At the r2SCAN level, Ag3TiF8 [C222] shows a normalized volume derivative of the magnetic moment, (V/M)(dM/dV) of -0.04 and a bulk modulus under hydrostatic loading of 24.7 GPa. According to r2SCAN, PtFeSc<sub>2</sub> [P4/mmm] has a normalized volume derivative of the magnetic moment, (V/M)(dM/dV) of 1.24 and a bulk modulus under hydrostatic loading of 98.6 GPa.